Calculated properties

According to LDA, monoclinic (P21/c) HfO2 with C on 3.12% of the cation sites (stress-free, one quasi-random Hf31CO64 cell) (remark: not checked against measurements) has an E − E_Pca2_1 of -50.6 meV per formula unit.
At the ωB97M-V//ωB97X-D3(BJ) level, the gas-phase dissociation PbBr3 → PbBr2 + Br (remark: not checked against measurements) shows a bond dissociation energy at 0 K of 0.77 eV.
According to harmonic transition-state theory on RPBE//rev-vdW-DF2, the transfer of one chlorine atom from adsorbed Mo(NH$_{3}$)Cl$_{2}$ to the Mo/N-terminated β-Mo$_{2}$N(001) surface to leave adsorbed Mo(NH$_{3}$)Cl has a log10 of the forward rate constant in s⁻¹ at 200 °C of 7.9, a log10 of the forward rate constant in s⁻¹ at 300 °C of 8.8, a log10 of the forward rate constant in s⁻¹ at 400 °C of 9.4 and a log10 of the backward rate constant in site⁻¹ s⁻¹ at 300 °C and unit coverages of 11.7.
At the PBEsol + defect scattering theory level, substitutional N (N_Si) in the off-centre configuration in cubic nickel silicide Ni$_{3}$Si (space group #221) (remark: not checked against measurements; another form has nearly the same energy) shows a dρ_0/dc (c → 0) of 56.9 μΩ cm per at.%.